Computed values

- interstitial carbon near the 4H-SiC(0001)/Al2O3 interface, 3.1 Å from interface 1 on the amorphous Al2O3 side, Si face (0001) of 4H-SiC, q = +2: 1 Al + 2 O bonds, q = -4: 4 Al bonds: HSE06 (remark: one site in one model; a metastable level; includes a wider rearrangement of the stack; its depth differs with its charge; this method missed its lab check; includes rebonding) ΔQ (-1/-2) 23.5 amu^½ Å
- interstitial O near the interface of HfO2 on Si(001), 7.1 Å into the amorphous HfO2 from interface 2, the lower (001) face of Si against HfO2, bonded to 2 Hf + 1 O at charge 0, bonded to 3 Hf at charge -2: HSE06 (remark: one site in one model; one charge is only metastable; includes a wider rearrangement of the stack; not converged with the cell's size; its depth differs with its charge; this method missed its lab check; includes rebonding) ΔQ (0/-2) 35.2 amu^½ Å
- V_O near the HfO2/GaAs(001) interface (Ga-terminated GaAs), 2.3 Å into the amorphous HfO2 from interface 2, the lower cation-terminated (001) face of GaAs against HfO2, at a site bonded to 3 Hf: HSE06 (remark: one site in one model; one charge is only metastable; the defect moves or rebonds away from this site; not converged with the cell's size; a lower structure may be missing; this method missed its lab check; includes rebonding) ΔQ (+2/0) 21.7 amu^½ Å
- 4H-SiC (space group P6_3mc), Si–H defect pair (Si_C–H_i), hexagonal C site, spin moment 1 μB in charge state 0 and 0 μB in charge state -1, metastable in charge state -1: DD-r2SCAN (remark: one charge is never the lowest (negative U)) ΔQ (0/-1) 1.22 amu^½ Å, ΔR_max between charge states 0 and -1 0.48 Å
- monoclinic HfO2 (space group P21/c), Mg on Hf's site next to interstitial H, net spin 1 μB at charge -2 and 0 μB at charge -3, in a metastable form at charge -2: DD-r2SCAN (remark: one charge is never the lowest (negative U); the pair isn't bound at some charges) ΔQ (-2/-3) 4.86 amu^½ Å, ΔR_max between charge states -2 and -3 0.95 Å
- alpha-quartz SiO2 (space group P3221), C on Si's site next to a vacancy of O, net spin 1 μB at charge +1 and 0 μB at charge 0, in a metastable form at charge 0: HSE06 (remark: one charge is never the lowest (negative U)) ΔQ (+1/0) 10.58 amu^½ Å, ΔR_max between charge states +1 and 0 1.14 Å
- cubic Y2O3, Ti atom occupying an Y lattice site (Ti_Y), Y site with 6 O ligands, mean bond length 2.28 Å, net spin moment 0 μB when the charge is +1 and 1 μB when it is 0: HSE06 ΔQ (+1/0) 1.62 amu^½ Å, ΔR_max between charge states +1 and 0 0.14 Å
- In_Hf defect near the interface between amorphous HfO2 and the amorphous In3GaZn2O8 beneath it, 7-coordinated site (all O) in amorphous HfO2, 2.1 Å away from interface 2: HSE06 (remark: one site in one model; involves a charge at which the stack's own anions bond to each other; this method missed its lab check; includes rebonding) ΔQ (+1/-1) 12.9 amu^½ Å
- V_As near the HfO2/InAs(001) interface (In-terminated InAs), 5.0 Å deep in InAs, measured from interface 1 (upper cation-terminated (001) face of InAs against HfO2), 4 In neighbours: HSE06 (remark: one site in one model; one charge is only metastable; the defect moves or rebonds away from this site; not converged with the cell's size; this method missed its lab check; includes rebonding) ΔQ (-1/-3) 23.5 amu^½ Å
- ZnO, P atom occupying an O lattice site (P_O), spin magnetic moments of 0 and 1 μB in charge states +5 and +4, respectively, metastable in charge state +5: DD-r2SCAN (remark: it has rearranged away from the named sites; the same atoms are lower as another defect; one charge is never the lowest (negative U); an unsure charge correction) ΔQ (+5/+4) 5.92 amu^½ Å, ΔR_max between charge states +5 and +4 0.47 Å
- O interstitial near where HfO2 meets the (0001) face of GaN, 1.0 Å into the amorphous HfO2 from interface 1, the Ga face, (0001), of GaN against HfO2, bonded to 2 Ga + 1 N at charge +2, bonded to 1 Ga + 2 Hf at charge -2: HSE06 (remark: one site in one model; includes a wider rearrangement of the stack; the defect moves or rebonds away from this site; not converged with the cell's size; this method missed its lab check; includes rebonding) ΔQ (0/-2) 39.6 amu^½ Å
- alpha-Al2O3, Si atom occupying an Al lattice site (Si_Al), μ_tot(q = +1) = 0 μB, μ_tot(q = 0) = 1 μB: HISS (remark: one charge is never the lowest (negative U)) ΔQ (+1/0) 3.26 amu^½ Å, ΔR_max between charge states +1 and 0 0.37 Å
- wurtzite GaN (space group P63mc), B on Ga's site next to Fe on Ga's site, net spin 4 μB at charge +1 and 5 μB at charge 0: DD-r2SCAN (remark: may be a broken-symmetry spin state) ΔQ (+1/0) 3.98 amu^½ Å, ΔR_max between charge states +1 and 0 0.56 Å
- InGaZnO4 (space group P2/m), Si–vacancy defect pair (Si_Ga–v_In), cation-ordered structure, In site coordinated by 6 O, average distance 2.19 Å, total magnetic moment 2 μB for q = +2 and 1 μB for q = +1: DD-r2SCAN (remark: the same atoms are lower as another defect) ΔQ (+2/+1) 3.09 amu^½ Å, ΔR_max between charge states +2 and +1 0.20 Å
- HfZrO4 (space group Pc), O self-interstitial (O_i), μ_tot(q = 0) = 0 μB, μ_tot(q = -1) = 1 μB: HISS (remark: one charge is never the lowest (negative U)) ΔQ (0/-1) 3.65 amu^½ Å, ΔR_max between charge states 0 and -1 0.43 Å
- bixbyite In2O3, N–H defect pair (N_O–H_i), spin magnetic moments of 1 and 0 μB in charge states +3 and +2, respectively, metastable in charge state +3: HISS (remark: it has rearranged away from the named sites; one charge is never the lowest (negative U); the pair isn't bound at some charges) ΔQ (+3/+2) 4.54 amu^½ Å, ΔR_max between charge states +3 and +2 0.73 Å